Al2In2YN5 (Cm), -2% uniaxial strain along [010] by CHGNet 0.3.0+D3(BJ) (machine-learned potential) → volume 13.7 Å^3/atom
PtSeTe (P3m1), at 0.5 GPa by rVV10 → volume 23.7 Å^3/atom
CoFe4 (R-3m), -3.6% biaxial strain in the (0001) plane by PET-MAD-S 1.6 (machine-learned potential) → volume 9.3 Å^3/atom
NdLaH6 (R-3m), +0.75% biaxial strain in the (0001) plane by DFT-LDA → volume 9.7 Å^3/atom